DFT results

| formula | system | functional | remark | result |
|---|---|---|---|---|
| aqueous cleavage of the Si-N bond of Si(NH2)2(OH)-NHSiH3 (a cluster model of silicon nitride) by acetic acid | 3 extra explicit H2O, [etchant] = 1 M, associative pathway | r2SCAN-D4/SMD//B3LYP-D4 | this method missed its lab check; the change with temperature is unreliable; probably overstates the barrier, as another protonated group would leave first; ωB97M-V's Si-N barriers are far below those from measured etch rates | log10 of the Eyring rate per bond in s⁻¹ (80 °C, 1 mol/L of etchant) 4.2 |
| HF2⁻-induced Si–N bond scission at the Si(OH)2-NH unit of the silicon nitride model ring Si(OH)2NH(SiH2NH)3 in water | 3 extra explicit H2O, [etchant] = 1 M, associative pathway | ωB97M-V/C-PCM//B3LYP-D4 | this method missed its lab check; the change with temperature is unreliable; ωB97M-V's Si-N barriers are far below those from measured etch rates | log10 of the Eyring rate per bond in s⁻¹ (80 °C, 1 mol/L of etchant) 4.0 |
| aqueous cleavage of the Si-O bond of Si(CH2SiH3)(OH)2-OSiH3 (a cluster model of a low-k film or a silane's monolayer) by OH⁻ | 3 extra explicit H2O, [etchant] = 1 M, associative pathway | r2SCAN-D4/SMD//B3LYP-D4 | this method missed its lab check; the change with temperature is unreliable | log10 of the Eyring rate per bond in s⁻¹ (80 °C, 1 mol/L of etchant) 3.1 |
| the aqueous cleavage of the Si-O bond of Si(C2H5)(OH)2-OSiH3 (a cluster model of a low-k film or a silane's monolayer) by OH⁻ | 3 further explicit waters, etchant at 1 mol/L, associative path | PBE0-D3(BJ)/SMD//B3LYP-D4 | this method missed its lab check; the change with temperature is unreliable | log10 of the Eyring rate per bond in s⁻¹ (80 °C, 1 mol/L of etchant) 1.7 |
| scission of the Si-N bond of Si(NH2)(OH)2-N(SiH3)2 (a Si3N4 model cluster) by HF2⁻ in aqueous solution | 3 extra explicit H2O, [etchant] = 1 M, associative pathway | ωB97M-V/C-PCM//B3LYP-D4 | this method missed its lab check; the change with temperature is unreliable; probably overstates the barrier, as another protonated group would leave first; ωB97M-V's Si-N barriers are far below those from measured etch rates | log10 of the Eyring rate per bond in s⁻¹ (80 °C, 1 mol/L of etchant) 3.5 |
| aqueous oxidation of the Si-H bond of Si(NH2)3-H (a cluster model of hydrogen-rich nitride or polysilazane) by H2O2 | extra explicit H2O: 3, etchant: 1 mol/L, reaction type: multistep oxidation | PBE0-D3(BJ)/SMD//B3LYP-D4 | this method missed its lab check; the change with temperature is unreliable; probably overstates the barrier, as another protonated group would leave first | log10 of the Eyring rate per bond in s⁻¹ (80 °C, 1 mol/L of etchant) 3.2 |
| the aqueous cleavage of the Ge-Si bond of GeH2(SiH3)-SiH3 (a cluster model of SiGe) by HF | 3 further explicit waters, etchant at 1 mol/L, direct path with no adduct | DLPNO-CCSD(T)/CBS//B3LYP-D4 plus ωB97M-V/SMD solvation | this method missed its lab check; the change with temperature is unreliable; ωB97M-V's barriers for Ge and SiGe are far above those from measured etch rates | log10 of the Eyring rate per bond in s⁻¹ (80 °C, 1 mol/L of etchant) -16.8 |
| Si-H oxidation of SiH2F-H by CH3COOOH(aq) | extra explicit H2O: 3, etchant: 1 mol/L, reaction type: multistep oxidation | LC-ωPBE-D3(BJ)/SMD//B3LYP-D4 | this method missed its lab check; the change with temperature is unreliable | log10 of the Eyring rate per bond in s⁻¹ (80 °C, 1 mol/L of etchant) -3.6 |
| aqueous-phase OH⁻ attack cleaving the Zr–N linkage of the ZrF3-NHZr(OH)3 cluster representing an oxidized zirconium nitride surface | 3 more waters included explicitly, 1 mol dm⁻³ etchant, proceeds by hydrolysis | r2SCAN-D4/SMD//B3LYP-D4 | this method missed its lab check; the change with temperature is unreliable; the metal has fewer neighbors than in many solids, so may react far more easily than its film; the metal may hold too few waters; ωB97M-V's barriers on metals are below measured ones; forms with a further bridge, which can be much lower, were left out | log10 of the Eyring rate per bond in s⁻¹ (80 °C, 1 mol/L of etchant) 6.9 |
| cleavage of the Si–Ge bond by aqueous F⁻ in the Si(GeH3)2(OH)-GeH3 cluster model of SiGe | 3 extra explicit H2O, [etchant] = 1 M, associative pathway | LC-ωPBE-D3(BJ)/SMD//B3LYP-D4 | this method missed its lab check; the change with temperature is unreliable; ωB97M-V's barriers for Ge and SiGe are far above those from measured etch rates | log10 of the Eyring rate per bond in s⁻¹ (80 °C, 1 mol/L of etchant) 0.5 |
| aqueous Ge–Ge bond scission in the Ge model cluster GeH2F–GeH3 by HF | 3 extra explicit H2O, [etchant] = 1 M, associative pathway | LC-ωPBE-D3(BJ)/SMD//B3LYP-D4 | this method missed its lab check; the change with temperature is unreliable; ωB97M-V's barriers for Ge and SiGe are far above those from measured etch rates | log10 of the Eyring rate per bond in s⁻¹ (80 °C, 1 mol/L of etchant) -10.3 |
| the aqueous cleavage of the W-O bond of WO2(OH)-OWO2OH (a cluster model of WO3) by OH⁻ | 4 further explicit waters, etchant at 1 mol/L, hydrolysis | r2SCAN-D4/SMD//B3LYP-D4 | this method missed its lab check; the change with temperature is unreliable; the metal has fewer neighbors than in many solids, so may react far more easily than its film; the metal may hold too few waters; ωB97M-V's barriers on metals are below measured ones; forms with a further bridge, which can be much lower, were left out | log10 of the Eyring rate per bond in s⁻¹ (80 °C, 1 mol/L of etchant) 6.7 |
| Si–O bond cleavage in Si(OSiH3)3-OSiH3 (a cluster model of SiO2) by HF2⁻ in aqueous solution | 3 extra explicit H2O, [etchant] = 1 M, associative pathway | r2SCAN-D4/SMD//B3LYP-D4 | this method missed its lab check; the change with temperature is unreliable | log10 of the Eyring rate per bond in s⁻¹ (80 °C, 1 mol/L of etchant) 2.9 |
| SiH3–GeH3 + H2O (aqueous Si–Ge cleavage, SiGe cluster model) | direct reaction in pure water with 3 more waters included explicitly, no intermediate adduct | LC-ωPBE-D3(BJ)/SMD//B3LYP-D4 | this method missed its lab check; the change with temperature is unreliable; ωB97M-V's barriers for Ge and SiGe are far above those from measured etch rates | log10 of the Eyring rate per bond in s⁻¹ (80 °C, in pure water) -5.8; log10 of the Eyring rate per bond in s⁻¹ (160 °C, in pure water) -3.7 |
| aqueous cleavage of the Si-Sb bond of SiH2(OH)-SbH2 (a cluster model of antimony-doped silicon) by HF2⁻ | 3 extra explicit H2O, [etchant] = 1 M, associative pathway | PBE0-D3(BJ)/SMD//B3LYP-D4 | this method missed its lab check; the change with temperature is unreliable; the vibrations don't confirm a saddle | log10 of the Eyring rate per bond in s⁻¹ (80 °C, 1 mol/L of etchant) 4.0 |
| aqueous cleavage of the Ge-N bond of Ge(OH)3-NHGeH3 (a cluster model of germanium oxynitride) by OH⁻ | 3 extra explicit H2O, [etchant] = 1 M, associative pathway | ωB97M-V/C-PCM//B3LYP-D4 | this method missed its lab check; the change with temperature is unreliable | log10 of the Eyring rate per bond in s⁻¹ (80 °C, 1 mol/L of etchant) 7.1 |
| Ge–Si oxidation by H2O2(aq) in SiGe modeled as the GeH(SiH3)(OH)-SiH3 cluster | extra explicit H2O: 3, etchant: 1 mol/L, reaction type: multistep oxidation | ωB97M-V/C-PCM//B3LYP-D4 | this method missed its lab check; the change with temperature is unreliable; ωB97M-V's barriers for Ge and SiGe are far above those from measured etch rates | log10 of the Eyring rate per bond in s⁻¹ (80 °C, 1 mol/L of etchant) -1.2 |
| ethylenediamine-assisted hydrolysis of the Si–N bond in the silicon nitride cluster model Si(OH)3-NH2 in aqueous solution | 3 extra explicit H2O, [etchant] = 1 M, associative pathway | ωB97M-V/C-PCM//B3LYP-D4 | this method missed its lab check; the change with temperature is unreliable; ωB97M-V's Si-N barriers are far below those from measured etch rates | log10 of the Eyring rate per bond in s⁻¹ (80 °C, 1 mol/L of etchant) 5.1 |
| Si–O bond cleavage in Si(OH)3-OSi(OH)3 (a cluster model of SiO2) by OH⁻ in aqueous solution | no further explicit waters, etchant at 1 mol/L, associative path | PBE0-D3(BJ)/SMD//B3LYP-D4 | this method missed its lab check; the change with temperature is unreliable; with so few waters the separated reactants lie too high, so the etchant seems too reactive | log10 of the Eyring rate per bond in s⁻¹ (80 °C, 1 mol/L of etchant) 6.6 |
| the aqueous cleavage of the Si-Si bond of SiH2(OH)-SiH3 (a cluster model of silicon) by F⁻ | 3 further explicit waters, etchant at 1 mol/L, associative path | DLPNO-CCSD(T)/CBS//B3LYP-D4 plus ωB97M-V/SMD solvation | this method missed its lab check; the change with temperature is unreliable | log10 of the Eyring rate per bond in s⁻¹ (80 °C, 1 mol/L of etchant) 2.8 |
| rupture of the Si–Cl bond in SiCl2(OH)-Cl on reaction with F⁻ in aqueous medium | 3 extra explicit H2O, [etchant] = 1 M, associative pathway | LC-ωPBE-D3(BJ)/SMD//B3LYP-D4 | this method missed its lab check; the change with temperature is unreliable | log10 of the Eyring rate per bond in s⁻¹ (80 °C, 1 mol/L of etchant) 5.0 |
| Si–Si scission by aqueous HF/H3O⁺ in SiH(SiH3)2-SiH3 (Si cluster model) | 1 M pre-complexed etchant, +3 explicit H2O, associative route | ωB97M-V/C-PCM//B3LYP-D4 | this method missed its lab check; the change with temperature is unreliable | log10 of the Eyring rate per bond in s⁻¹ (80 °C, 1 mol/L of preassociated etchant) -14.3 |
| the aqueous cleavage of the Si-Si bond of Si(SiH3)2(OH)-SiH3 (a cluster model of silicon) by F⁻ | 1 further explicit water, etchant at 1 mol/L, associative path | r2SCAN-D4/SMD//B3LYP-D4 | this method missed its lab check; the change with temperature is unreliable; B3LYP-D4 and ωB97M-V disagree, so the saddle may be misplaced; with so few waters the separated reactants lie too high, so the etchant seems too reactive | log10 of the Eyring rate per bond in s⁻¹ (80 °C, 1 mol/L of etchant) 7.0 |
| aqueous cleavage of the Si-O bond of Si(OSi(OH)3)2F-OSi(OH)3 (a cluster model of SiO2) by water | microsolvated by 3 additional waters, in pure water, associative channel | r2SCAN-D4/SMD//B3LYP-D4 | this method missed its lab check; the change with temperature is unreliable | log10 of the Eyring rate per bond in s⁻¹ (80 °C, in pure water) 3.5; log10 of the Eyring rate per bond in s⁻¹ (160 °C, in pure water) 4.2 |
| the aqueous cleavage of the Si-O bond of Si(OH)3-OAl(OH)3⁻ (a cluster model of a silicate of Al) by HF | 3 further explicit waters, etchant at 1 mol/L, associative path | PBE0-D3(BJ)/SMD//B3LYP-D4 | this method missed its lab check; the change with temperature is unreliable; the metal has fewer neighbors than in many solids, so may react far more easily than its film; the metal may hold too few waters; forms with a further bridge, which can be much lower, were left out | log10 of the Eyring rate per bond in s⁻¹ (80 °C, 1 mol/L of etchant) 2.7 |
| aqueous-phase Si–Cl scission of SiH3-Cl by HF | 3 extra explicit H2O, [etchant] = 1 M, associative pathway | ωB97M-V/C-PCM//B3LYP-D4 | this method missed its lab check; the change with temperature is unreliable; rough, as its top isn't a saddle | log10 of the Eyring rate per bond in s⁻¹ (80 °C, 1 mol/L of etchant) 6.9 |
| HO2⁻-mediated Si–H bond oxidation of the SiGe model cluster Si(GeH3)(SiH3)(OH)–H in aqueous solution | extra explicit H2O: 3, etchant: 1 mol/L, reaction type: multistep oxidation | r2SCAN-D4/SMD//B3LYP-D4 | this method missed its lab check; the change with temperature is unreliable | log10 of the Eyring rate per bond in s⁻¹ (80 °C, 1 mol/L of etchant) 7.7 |
| Ge–Si oxidation by H2O2(aq) in SiGe modeled as the Ge(GeH3)2(OH)-SiH3 cluster | extra explicit H2O: 3, etchant: 1 mol/L, reaction type: multistep oxidation | ωB97M-V/C-PCM//B3LYP-D4 | this method missed its lab check; the change with temperature is unreliable; ωB97M-V's barriers for Ge and SiGe are far above those from measured etch rates | log10 of the Eyring rate per bond in s⁻¹ (80 °C, 1 mol/L of etchant) -2.4 |
| the aqueous oxidation of the Si-H bond of SiH(GeH3)2-H (a cluster model of SiGe) by H2O2 | 3 further explicit waters, etchant at 1 mol/L, multistep oxidation | PBE0-D3(BJ)/SMD//B3LYP-D4 | this method missed its lab check; the change with temperature is unreliable | log10 of the Eyring rate per bond in s⁻¹ (80 °C, 1 mol/L of etchant) -8.0 |
| Si–H bond-breaking reaction of Si(OSiH3)3–H, a cluster model for native SiO_x on Si, with NH2O⁻(aq) | 3 extra explicit H2O, [etchant] = 1 M, associative pathway | r2SCAN-D4/SMD//B3LYP-D4 | this method missed its lab check; the change with temperature is unreliable | log10 of the Eyring rate per bond in s⁻¹ (80 °C, 1 mol/L of etchant) 6.5 |
| the aqueous cleavage of the Si-N bond of Si(OH)3-NHSi(CH3)3 (a cluster model of SiCN) by F⁻ | 3 further explicit waters, etchant at 1 mol/L, associative path | ωB97M-V/C-PCM//B3LYP-D4 | this method missed its lab check; the change with temperature is unreliable; ωB97M-V's Si-N barriers are far below those from measured etch rates | log10 of the Eyring rate per bond in s⁻¹ (80 °C, 1 mol/L of etchant) 0.9 |
| the aqueous cleavage of the Si-C bond of Si(OH)3-CH2SiH3 (a cluster model of SiC or SiCO) by OH⁻ | 1 further explicit water, etchant at 1 mol/L, associative path | DLPNO-CCSD(T)/CBS//B3LYP-D4 plus ωB97M-V/SMD solvation | this method missed its lab check; the change with temperature is unreliable; with so few waters the separated reactants lie too high, so the etchant seems too reactive | log10 of the Eyring rate per bond in s⁻¹ (80 °C, 1 mol/L of etchant) -0.3 |